First-principles data

Q: What does rev-vdW-DF2 give for solid Eu(diglyme)(hfac)3 (molecular crystal, space group P21/c, 4 formula units per primitive cell, an ordered model of a disordered crystal)?
A: The average length of the Eu–O bonds is 2.452 Å, the smallest intermolecular F–H separation is 2.39 Å, the smallest intermolecular O–H separation is 2.53 Å and the smallest intermolecular F–F separation is 2.77 Å.